First-principles data

thermal ALD of Rh on Rh(111) using CpRh(butadiene) followed by O3 and then H2, doses: 10 Pa for 2 s then 100 Pa for 10 s then 100 Pa for 10 s, with 5 s purges; a mean-field microkinetic model on RPBE//rev-vdW-DF2 (worse than guessing on published processes) (remark: this model missed its lab check; the precursor already loosens a ligand as it lands; the model has no sink for the precursor's carbon, so any that stays limits growth; self-limited growth); net number of Rh atoms deposited per unit area per cycle at 200 °C 1.1 atoms/nm²; net number of Rh atoms deposited per unit area per cycle at 300 °C 1.1 atoms/nm²; net number of Rh atoms deposited per unit area per cycle at 400 °C 0.70 atoms/nm²
thermal atomic layer deposition of RhSi from cyclopentadienylrhodium dicarbonyl and then SiH3CH3 on the silicon-terminated RhSi(011) surface (MnP structure, b < a < c), doses: 10 Pa for 2 s then 100 Pa for 10 s, with 5 s purges; a mean-field microkinetic model on rev-vdW-DF2 (worse than guessing on published processes) (remark: this model missed its lab check; the model has no sink for the precursor's carbon, so any that stays limits growth; self-limited growth, with solid C favoured); net number of Rh atoms deposited per unit area per cycle at 300 °C 2.1 atoms/nm²; net number of Si atoms deposited per unit area per cycle at 300 °C 2.7 atoms/nm²; net number of Rh atoms deposited per unit area per cycle at 400 °C 8.2 atoms/nm²; net number of Si atoms deposited per unit area per cycle at 400 °C 11 atoms/nm²